Calculated properties

- rubidium sodium lithium telluride RbNaLi<sub>2</sub>Te<sub>2</sub> in P4mm: TASK mean electron mass 0.36 m_e
- indium gallium phosphide InGa<sub>4</sub>P<sub>5</sub> in Imm2: r2SCAN mean electron mass 0.33 m_e
- Al<sub>2</sub>InS<sub>2</sub>Se in C2/m: HSE06+D3(BJ) mean electron mass 0.47 m_e
- Cl<sub>5</sub>Rb<sub>2</sub>STa in I4mm: r2SCAN (remark: doubtful) mean electron mass 1.78 m_e
- BrClH<sub>2</sub>K<sub>4</sub>O<sub>2</sub> in Pm: EV93 mean electron mass 0.48 m_e
- intermetallic LiZrIrSn in F-43m: PBEsol mean electron mass 0.53 m_e
- YRhH6 in R-3m: TASK mean electron mass 0.51 m_e
- Ag<sub>2</sub>MgO<sub>4</sub>Si in I-42m: r²SCAN+rVV10 mean electron mass 0.36 m_e
- AsBrS in P6<sub>3</sub>mc: r²SCAN+D3(BJ) mean electron mass 1.01 m_e
- thallium tin lead telluride Tl<sub>2</sub>SnPbTe<sub>3</sub> in Cm: HSE06 mean electron mass 0.17 m_e
- RbYO2 in P63/mmc: r2SCAN mean electron mass 0.63 m_e
- silver tin cadmium chloride Ag<sub>2</sub>SnCdCl<sub>6</sub> in R3: LDA mean electron mass 0.83 m_e
- CuScTe2 in R3m: LDA (remark: doubtful: the gap is so narrow that the bands may be inverted) mean electron mass 1.82 m_e
- BeCd<sub>3</sub>Se<sub>2</sub>Te<sub>2</sub> in Cmm2: WC mean electron mass 0.09 m_e
- lithium sodium hafnium telluride Li<sub>2</sub>Na<sub>2</sub>HfTe<sub>4</sub> in C222: HSE06 mean electron mass 1.21 m_e
- AsSeBr in P21/m: rVV10 mean electron mass 0.22 m_e